Computed values

tetragonal digallium pentatelluride (space group I4/m), temperature: 300
functional: r2SCAN+rVV10
c-axis κ_lat at 300 K from first-principles Boltzmann transport (r²SCAN): 4.31 W/(m K)